Simulation summary

LAK on r2SCAN geometries gives an O atom (bonded to 2 Ga and 1 Zn at 1.83 to 2.02 Å) in amorphous InGaZnO4 (cooled at 270 K/ps) (defect-free, quenched sample 7) (remark: such values missed their lab check; a learned potential made the glass) a nuclear quadrupole coupling constant C_Q of ¹⁷O of 4.38 MHz.
HSE06 on r2SCAN geometries gives an O atom (bonded to 2 In, 1 Ga and 1 Zn; 3.18 Å from the defect) at an O vacancy (charge 0; the missing O was bonded to 1 Ga and 3 Zn; nearest metals Zn at 1.5 Å, Ga at 1.6 Å, Zn at 2.2 Å, Zn at 2.6 Å and Zn at 2.8 Å) in amorphous In-Ga-Zn-O (In:Ga:Zn = 1:1:4) (remark: such values missed their lab check; a learned potential made the glass; includes a lasting rearrangement of the glass) a nuclear quadrupole coupling constant C_Q of ¹⁷O of -1.57 MHz.
HSE06 on r2SCAN geometries predicts that an O atom (bonded to 3 In and 1 Ga; to 2 In and 1 Ga without the defect; 3.58 Å from the defect) at interstitial H (charge -1; as H on metal; nearest metals Ga at 1.8 Å, In at 2.0 Å, Zn at 2.4 Å, In at 2.5 Å and Ga at 2.8 Å) in amorphous In-Ga-Zn-O (In:Ga:Zn = 3:2:1) (remark: such values missed their lab check; a learned potential made the glass; usually not the lowest form at this charge; includes a lasting rearrangement of the glass) has a nuclear quadrupole coupling constant C_Q of ¹⁷O of 3.83 MHz.
LAK on r2SCAN geometries gives an O atom (bonded to 2 In and 1 Ga at 1.90 to 2.18 Å) in amorphous In-Ga-Zn-O (In:Ga:Zn = 1:2:1) (defect-free, quenched sample 2) (remark: such values missed their lab check; a learned potential made the glass) a nuclear quadrupole coupling constant C_Q of ¹⁷O of 3.55 MHz.
HSE06 on r2SCAN geometries gives an O atom (bonded to 2 In and 1 Ga; to 3 In and 1 Ga without the defect; 3.89 Å from the defect) at interstitial H (charge +1; as a hydroxyl; nearest metals In at 2.5 Å, In at 2.7 Å, In at 2.7 Å, In at 2.7 Å and Zn at 2.7 Å) in amorphous In-Ga-Zn oxide (In:Ga:Zn = 2:2:1) (remark: such values missed their lab check; a learned potential made the glass; includes a lasting rearrangement of the glass) a nuclear quadrupole coupling constant C_Q of ¹⁷O of 4.58 MHz.
DFT-r2SCAN predicts that an O atom (bonded to 3 In and 1 Ga; 2.65 Å from the defect) at an O vacancy holding one H (charge -1; as H on metal; the missing O was bonded to 3 In and 1 Ga; nearest metals Ga at 1.7 Å, In at 1.8 Å, In at 2.5 Å, Ga at 3.6 Å and Ga at 3.7 Å) in a-InGaO (In:Ga = 1:1) (remark: such values missed their lab check; a learned potential made the glass; metals trap two of the electrons, and in HSE06 such forms are almost never as stable as charge +1) has a nuclear quadrupole coupling constant C_Q of ¹⁷O of -1.96 MHz and an EFG tensor asymmetry of 0.80.
LAK on r2SCAN geometries gives an O atom (neighbours Ga at 1.82 Å (which has 4 O), Zn at 1.89 Å (4 O), In at 2.10 Å (5 O); 2.66 Å from the defect) at interstitial H (charge -1; as H on metal; nearest metals Zn at 1.8 Å, In at 1.9 Å, Ga at 2.7 Å, In at 3.2 Å and Ga at 3.2 Å) in amorphous In-Ga-Zn oxide (In:Ga:Zn = 1:3:2) (remark: such values missed their lab check; a learned potential made the glass; usually not the lowest form at this charge) a nuclear quadrupole coupling constant C_Q of ¹⁷O of 4.89 MHz and an EFG tensor asymmetry of 0.59.
HSE06 on r2SCAN geometries predicts that an O atom (bonded to 3 In at 2.06 to 2.13 Å) in amorphous In-Ga-Zn-O (In:Ga:Zn = 5:1:3) (defect-free, quenched sample 2) (remark: such values missed their lab check; a learned potential made the glass) has a nuclear quadrupole coupling constant C_Q of ¹⁷O of 6.66 MHz.
DFT-r2SCAN gives an O atom (bonded to 1 In and 3 Zn; 3.69 Å from the defect) at an O vacancy (charge +2; the missing O was bonded to 4 In; nearest metals In at 1.8 Å, In at 2.2 Å, In at 2.2 Å, In at 2.8 Å and In at 3.6 Å) in amorphous In-Ga-Zn-O (In:Ga:Zn = 5:1:6) (remark: such values missed their lab check; a learned potential made the glass; includes a lasting rearrangement of the glass; the sign means little, as η is near 1) a nuclear quadrupole coupling constant C_Q of ¹⁷O of 1.96 MHz and an EFG tensor asymmetry of 0.92.
LAK on r2SCAN geometries predicts that an O atom (bonded to 1 In and 3 Zn at 1.98 to 2.16 Å) in a-InZnO (In:Zn = 1:1) (defect-free, quenched sample 2) (remark: such values missed their lab check; a learned potential made the glass) has a nuclear quadrupole coupling constant C_Q of ¹⁷O of 0.82 MHz.
DFT-r2SCAN gives an O atom (bonded to 3 In at 2.05 to 2.13 Å) in amorphous In-Ga oxide (In:Ga = 3:1) (defect-free, quenched sample 3) (remark: such values missed their lab check; a learned potential made the glass) a nuclear quadrupole coupling constant C_Q of ¹⁷O of 5.58 MHz and an EFG tensor asymmetry of 0.19.
LAK on r2SCAN geometries gives an O atom (bonded to 3 In; 1.67 Å from the defect) at interstitial H (charge -1; as a hydroxyl; nearest metals In at 2.4 Å, In at 2.6 Å, In at 2.6 Å, In at 2.9 Å and In at 3.0 Å) in a-InZnO (In:Zn = 5:1) (remark: such values missed their lab check; a learned potential made the glass; it may ionize in a larger cell; metals trap two of the electrons, and in HSE06 such forms are almost never as stable as charge +1; includes a lasting rearrangement of the glass) a nuclear quadrupole coupling constant C_Q of ¹⁷O of -2.12 MHz.
DFT-r2SCAN predicts that an O atom (bonded to 2 Ga and 1 Zn; 2.56 Å from the defect) at an O vacancy holding two H (charge 0; as two H on metals; the missing O was bonded to 2 In and 1 Ga; nearest metals In at 1.8 Å, Ga at 2.1 Å, In at 2.4 Å, Ga at 3.1 Å and Zn at 3.4 Å) in amorphous In-Ga-Zn-O (In:Ga:Zn = 3:1:2) (remark: such values missed their lab check; a learned potential made the glass; includes a lasting rearrangement of the glass) has a nuclear quadrupole coupling constant C_Q of ¹⁷O of 5.63 MHz and an EFG tensor asymmetry of 0.25.
r2SCAN with semicore states gives an O atom (bonded to 3 Ga at 1.78 to 1.94 Å) in a-Ga2O3 (defect-free, quenched sample 3) (remark: such values missed their lab check; a learned potential made the glass) a nuclear quadrupole coupling constant C_Q of ¹⁷O of 6.15 MHz.
HSE06 on r2SCAN geometries predicts that an O atom (bonded to 2 Ga at 1.77 to 1.78 Å) in a-GaZnO (Ga:Zn = 5:1) (defect-free, quenched sample 1) (remark: such values missed their lab check; a learned potential made the glass) has a nuclear quadrupole coupling constant C_Q of ¹⁷O of -5.16 MHz.
DFT-r2SCAN gives an O atom (bonded to 3 Ga at 1.88 to 1.99 Å) in amorphous In-Ga-Zn-O (In:Ga:Zn = 1:4:1) (defect-free, quenched sample 1) (remark: such values missed their lab check; a learned potential made the glass) a nuclear quadrupole coupling constant C_Q of ¹⁷O of 4.12 MHz and an EFG tensor asymmetry of 0.17.
LAK on r2SCAN geometries gives an O atom (bonded to 4 In; 2.96 Å from the defect) at an O vacancy holding two H (charge 0; as two H on metals; the missing O was bonded to 3 In; nearest metals In at 2.0 Å, In at 2.2 Å, In at 2.5 Å, Zn at 2.6 Å and In at 3.6 Å) in amorphous In-Ga-Zn-O (In:Ga:Zn = 3:1:1) (remark: such values missed their lab check; a learned potential made the glass) a nuclear quadrupole coupling constant C_Q of ¹⁷O of -2.16 MHz.
LAK on r2SCAN geometries predicts that an O atom (bonded to 2 In, 1 Ga and 1 Zn; 3.99 Å from the defect) at an O vacancy (charge +2; the missing O was bonded to 1 In, 1 Ga and 2 Zn; nearest metals Zn at 2.4 Å, In at 2.4 Å, Zn at 2.6 Å, Ga at 2.8 Å and Ga at 3.6 Å) in amorphous In-Ga-Zn-O (In:Ga:Zn = 1:1:2) (remark: such values missed their lab check; a learned potential made the glass; includes a lasting rearrangement of the glass) has a nuclear quadrupole coupling constant C_Q of ¹⁷O of 2.41 MHz.
DFT-r2SCAN gives an O atom (bonded to 3 In; 2.98 Å from the defect) at an O vacancy holding two H (charge +2; as one H on metal and a hydroxyl; the missing O was bonded to 4 In; nearest metals In at 2.0 Å, In at 2.1 Å, In at 2.7 Å, In at 2.8 Å and In at 3.8 Å) in a-In2O3 (remark: such values missed their lab check; a learned potential made the glass) a nuclear quadrupole coupling constant C_Q of ¹⁷O of 5.17 MHz and an EFG tensor asymmetry of 0.48.
HSE06 on r2SCAN geometries gives an O atom (of a hydroxyl; neighbours In at 2.16 Å (which has 6 O), In at 2.20 Å (5 O), Ga at 2.26 Å (6 O); H at 0.989 Å; 0.99 Å from the defect) at interstitial H (charge +1; as a hydroxyl; nearest metals Ga at 2.3 Å, In at 2.5 Å, In at 2.5 Å, Ga at 2.7 Å and Ga at 2.9 Å) in amorphous In-Ga oxide (In:Ga = 1:2) (remark: such values missed their lab check; a learned potential made the glass) a nuclear quadrupole coupling constant C_Q of ¹⁷O of -5.09 MHz and an EFG tensor asymmetry of 0.86.
HSE06 on r2SCAN geometries predicts that an O atom (bonded to 1 In and 3 Zn at 1.92 to 2.09 Å) in a-InZnO (In:Zn = 1:5) (defect-free, quenched sample 1) (remark: such values missed their lab check; a learned potential made the glass) has a nuclear quadrupole coupling constant C_Q of ¹⁷O of 2.17 MHz.
LAK on r2SCAN geometries gives an O atom (bonded to 2 Ga and 1 Zn; 3.33 Å from the defect) at an O vacancy holding one H (charge +1; as H on metal; the missing O was bonded to 1 Ga and 3 Zn; nearest metals Zn at 1.7 Å, Zn at 1.8 Å, Zn at 2.6 Å, Ga at 3.2 Å and Ga at 3.2 Å) in amorphous Ga-Zn oxide (Ga:Zn = 1:1) (remark: such values missed their lab check; a learned potential made the glass; includes a lasting rearrangement of the glass) a nuclear quadrupole coupling constant C_Q of ¹⁷O of 6.22 MHz.
HSE06 on r2SCAN geometries gives an O atom (bonded to 2 Ga and 1 Zn at 1.81 to 1.96 Å) in a-GaZnO (Ga:Zn = 2:1) (defect-free, quenched sample 1) (remark: such values missed their lab check; a learned potential made the glass) a nuclear quadrupole coupling constant C_Q of ¹⁷O of 5.40 MHz.
HSE06 on r2SCAN geometries predicts that an O atom (bonded to 3 In and 1 Ga at 1.94 to 2.24 Å) in a-InGaO (In:Ga = 2:1) (defect-free, quenched sample 2) (remark: such values missed their lab check; a learned potential made the glass) has a nuclear quadrupole coupling constant C_Q of ¹⁷O of 2.47 MHz.
r2SCAN with semicore states gives an O atom (bonded to 3 In and 1 Zn at 2.11 to 2.42 Å) in amorphous In-Ga-Zn-O (In:Ga:Zn = 4:1:1) (defect-free, quenched sample 4) (remark: such values missed their lab check; a learned potential made the glass) a nuclear quadrupole coupling constant C_Q of ¹⁷O of 4.50 MHz.
DFT-r2SCAN gives an O atom (bonded to 3 In at 2.07 to 2.18 Å) in amorphous In-Ga-Zn-O (In:Ga:Zn = 2:1:1) (defect-free, quenched sample 1) (remark: such values missed their lab check; a learned potential made the glass) a nuclear quadrupole coupling constant C_Q of ¹⁷O of 4.55 MHz and an EFG tensor asymmetry of 0.28.
HSE06 on r2SCAN geometries predicts that an O atom (of a hydroxyl; neighbours Zn at 2.01 Å (which has 4 O), Zn at 2.05 Å (5 O), In at 2.25 Å (4 O); H at 0.978 Å; 0.98 Å from the defect) at interstitial H (charge -1; as a hydroxyl; nearest metals Zn at 2.3 Å, Ga at 2.5 Å, Zn at 2.6 Å, In at 2.8 Å and Zn at 2.9 Å) in amorphous In-Ga-Zn-O (In:Ga:Zn = 4:2:3) (remark: such values missed their lab check; a learned potential made the glass; it may ionize in a larger cell; metals trap two of the electrons, and in HSE06 such forms are almost never as stable as charge +1; includes a lasting rearrangement of the glass) has a nuclear quadrupole coupling constant C_Q of ¹⁷O of -5.29 MHz and an EFG tensor asymmetry of 0.26.
HSE06 on r2SCAN geometries predicts that an O atom (neighbours In at 2.09 Å (which has 4 O), In at 2.15 Å (6 O), In at 2.16 Å (3 O); 2.3 Å from the defect) at an O vacancy (charge 0; the missing O was bonded to 2 In and 2 Zn; nearest metals In at 1.7 Å, Zn at 2.2 Å, In at 2.4 Å, Zn at 2.6 Å and Zn at 3.3 Å) in a-InZnO (In:Zn = 2:1) (remark: such values missed their lab check; a learned potential made the glass) has a nuclear quadrupole coupling constant C_Q of ¹⁷O of 5.64 MHz and an EFG tensor asymmetry of 0.13.
HSE06 on r2SCAN geometries gives an O atom (bonded to 3 In and 1 Zn at 1.92 to 2.27 Å) in amorphous In-Ga-Zn-O (In:Ga:Zn = 2:1:2) (defect-free, quenched sample 4) (remark: such values missed their lab check; a learned potential made the glass) a nuclear quadrupole coupling constant C_Q of ¹⁷O of 1.35 MHz.
DFT-r2SCAN gives an O atom (bonded to 3 Ga; 2.75 Å from the defect) (the lower in coupling of 2 such) at an O vacancy holding one H (charge -1; as H on metal; the missing O was bonded to 3 Ga; nearest metals Ga at 1.6 Å, In at 1.8 Å, Ga at 2.1 Å, Ga at 3.1 Å and Ga at 3.4 Å) in a-InGaO (In:Ga = 1:5) (remark: such values missed their lab check; a learned potential made the glass; metals trap two of the electrons, and in HSE06 such forms are almost never as stable as charge +1) a nuclear quadrupole coupling constant C_Q of ¹⁷O of 4.76 MHz and an EFG tensor asymmetry of 0.53.